Computed values

Compound; Case; Functional; Remark; Log10 of the equilibrium fractional coverage by the intact molecule, ignoring reactions (250 °C)
amorphous SiO₂ with 4.1 OH per square nanometre, following O-H* + WF₆ → O-WF₅* + HF; H2 adsorbed, 1.45 nm² surface unit cell, gas-phase pressure of 10 Pa; transition-state theory on r²SCAN+rVV10; "not checked against measurements; one patch of a glass that a learned potential made; the reference surface relaxed to a lower form; the slab has a lower form"; -7.7